Within r²SCAN, the (0001) face of In2CuNa2 (No. 166) is found to have a work function of 2.30 eV. Within r²SCAN, the (101) face of InIr2Tb2 (No. 15) is found to have a work function of 3.68 eV.